According to PBEsol, a neutral missing N atom (V_N) (next to 1 Ge, 2 Y and 1 Zn) in YZnGeN3 (space group No. 9) (36-site supercell) has a total spin moment per cell of 1 μ_B and a largest single-site spin moment (m_max) of 0.068 μ_B.
According to r2SCAN, Mo2CoNi2Si4 (space group No. 164) has a formation enthalpy of -0.13 eV per atom.
At the PBEsol level, InAl2As2Sb (space group No. 8) (remark: doubtful: it relaxed to a cell whose proportions differ from the given one's by over 8%) shows a polycrystalline shear modulus in the Voigt-Reuss-Hill approximation of 31.37 GPa, a VRH-averaged elastic modulus E of 80.17 GPa, a polycrystalline Poisson's ratio ν (Hill average) of 0.278, a speed of sound (longitudinal, polycrystalline) of 4.704 km/s, a transverse wave speed c_T in a polycrystalline solid of 2.609 km/s and a Θ_D (elastic) of 290.4 K.
According to r2SCAN, In substituting for Ag (In_Ag) in SrAu2Ag2 (space group No. 139) (1 out of 10) has a near-Fermi-level density of states (DOS, window half-width ≈ 0.4 eV) of 0.359 states/eV per atom.
At the HSE06 level, the (001) surface of HfAg (space group P4/nmm) (13.1 Å film) (remark: doubtful: it includes the strain energy of another functional's geometry) shows a surface energy σ of 2.93 J m⁻².
According to LDA, the (0 0 1) surface of V2MnPd8 (space group No. 12) (thickness t = 11.7 Å) (remark: doubtful: it includes the strain energy of another functional's geometry) has a surface energy σ of 2.56 J m⁻².
According to MACE-MPA-0 (machine-learned potential), the (1 1 0) surface of Ca4Mg5Sc (space group No. 123) (thickness t = 5.4 Å) has a surface energy σ of 0.54 J m⁻².
At the PBEsol level, a thin film exposing the (100) face of NiS2 (nickel disulphide) (thickness ≈ 9 Å, O substituted for the outermost S) shows a near-Fermi-level density of states (DOS, window half-width ≈ 0.2 eV) of 0.622 states/eV per atom.
At the SevenNet-l3i5 (machine-learned potential) level, the (11-20) surface of GdPtP (space group No. 187) (thickness t = 10.3 Å) shows a surface energy σ of 1.17 J m⁻².
According to HSE06, a neutral missing Pd atom (V_Pd) (site 2 of 5) in MgPd14In (space group No. 123) (32-atom host supercell, chemical potentials taken from the elemental phases) (remark: doubtful: it includes the strain energy of another functional's geometry) has an E_f of 1.31 eV.
According to r2SCAN, Fe3NiB4 (space group No. 44) has a near-Fermi-level density of states (DOS, window half-width ≈ 0.4 eV) of 0.450 states/eV per atom, a spin polarization near the Fermi level of -33.49 % and a largest single-site spin moment (m_max) of 1.777 μ_B.
At the PBEsol level, Ir3Co5 (space group No. 119) shows a near-Fermi-level density of states (DOS, window half-width ≈ 0.4 eV) of 1.445 states/eV per atom, a spin polarization near the Fermi level of -8.53 % and a largest single-site spin moment (m_max) of 1.330 μ_B.
According to HSE06, Sc3Zr (space group No. 59) has a formation enthalpy of -0.01 eV per atom.
At the r2SCAN level, Ta substituting for Nb (3-fold site) in NbN (space group P-62m) (1 in 18) shows an energy of substitution of -0.01 eV.
According to PBEsol+DMFT, V2Sn3Te10 (space group No. 12) has a theoretical energy gap of 0.00 eV.
At the PBEsol level, Mo substituting for Si (Mo_Si) (site 1 of 3) in BaSi2 (barium silicide) (space group No. 62) (1 out of 16) shows a theoretical HOMO-LUMO gap of 0.000 eV.